Computed values

Within r²SCAN+rVV10, a 4-atom Sn cluster on a free monolayer of MoS2, with one top S in 16 missing (lowest heaped or upright form) (remark: the program warned about an electronic state) is found to have a shortest Sn-Sn distance within the cluster of 2.77 Å, a shortest distance to a surface S atom of 2.63 Å, a net Bader charge on the cluster of 0.93 e, a net Hirshfeld spin moment on the cluster of 1.4 μB and an adhesion energy against the free cluster frozen in this shape (positive if bound) of 3.97 eV.
Within r²SCAN+rVV10, a 5-atom Sn cluster on monolayer WS2 (lowest flat-lying form) is found to have a shortest Sn-Sn distance within the cluster of 2.84 Å, a shortest distance to a surface S atom of 2.79 Å, a net Bader charge on the cluster of 0.52 e, a net Hirshfeld spin moment on the cluster of 0.0 μB and an adhesion energy against the free cluster frozen in this shape (positive if bound) of 1.09 eV.
Within r²SCAN+rVV10, the clean ZrN(100) surface with an adsorbed Sn_3 cluster (most favorable lying-down configuration) is found to have a shortest Sn-Sn distance within the cluster of 3.27 Å, a shortest distance to a surface N atom of 2.23 Å, a net Bader charge on the cluster of -0.85 e, a net Hirshfeld spin moment on the cluster of 0.0 μB and an adhesion energy against the free cluster frozen in this shape (positive if bound) of 7.58 eV.